DFT results

Crystal	Space group	System	Method	Remark	Result	measured
GeO	Cmc2_1, no. 36	-	rev-vdW-DF2	-	harmonic mean of the directional hole effective masses 1.160 m₀	-
TiLaKO4	I4mm, no. 107	-	GGA-PBEsol	doubtful	CBM effective mass 0.70 m₀	-
ordered PtGe0.5Si0.5	P2_1/m, no. 11	-	GGA-PBE	-	cell volume per atom 16.2 Å^3/atom	-
V2SiN2S2	P-6m2, no. 187	-0.8% biaxial strain in the (0001) plane	GGA-PBE	-	lattice constant a 2.996 Å; lattice constant c 10.39 Å; theoretical density 4.564 g/cm³; mean distance to the closest neighbouring atom 2.072 Å; minimum first-shell distance around N 1.730 Å; longest N–X distance (X = first-shell neighbor) 2.158 Å	-
ordered W0.5Mo0.5Se2	-	nanosheet, +1.5% uniaxial strain along a shortest lattice vector	GGA-PBEsol	-	ionisation energy 5.28 eV	-
CdI2-type PtSe2	-	+3% biaxial strain in the (0001) plane, other dimensions held	LDA	-	electronic density of states near the Fermi level (within about 0.2 eV) 0.268 states/eV per atom	-
AuLiB2Si2	P-3m1, no. 164	-	TPSS	-	electronic density of states near the Fermi level (within about 0.2 eV) 0.157 states/eV per atom	-
Fe3Mn	P-6m2, no. 187	-	SevenNet-0 (machine-learned potential)	-	ΔE (vs. Cmmm phase) -96.50 meV atom⁻¹	-
PtCuAl2	P2/m	+3% biaxial strain in the (001) plane, other dimensions held	MACE-MPA-0 (machine-learned potential)	-	E(ε) − E(0) 24.58 meV atom⁻¹; half-trace of the in-plane stress tensor (compression negative) 8.304 GPa	-
La4S5O	Cm, no. 8	-3.6% biaxial strain in the (001) plane, other dimensions held	GGA-PBE	-	E(ε) − E(0) 32.60 meV atom⁻¹; half-trace of the in-plane stress tensor (compression negative) -6.074 GPa	-
CdSr3	Fm-3m, no. 225	-	GGA-PBE	-	ΔHf -0.02 eV atom⁻¹	-
ordered NaBiTe1.5Se0.5	Imm2, no. 44	-	LDA	-	cell volume per atom 29.3 Å^3/atom	-
SnTiBa2O6	Fm-3m, no. 225	+1.6% biaxial strain in the (001) plane, other dimensions held	PBE0	-	computed VBM–CBM gap 5.02 eV	-
InAlSb2	P3m1	+2% uniaxial strain along [11-20]	GGA-PBEsol	-	computed minimum direct band gap 0.306 eV	-
Ni7Fe3Mn2	Fmmm, no. 69	-	GGA-PBEsol	-	lattice constant a 4.963 Å; b 6.999 Å; lattice constant c 15.00 Å; theoretical density 8.776 g/cm³; mean distance to the closest neighbouring atom 2.464 Å; minimum first-shell distance around Mn 2.480 Å	-
CrYO3	Pnma, no. 62	spins ferromagnetic	LAK	-	maximum spin magnetic moment on a single atom 2.837 μ_B	CrYO3 (Pnma): ordered moment 2.96 μB (for Cr, 4.2 K)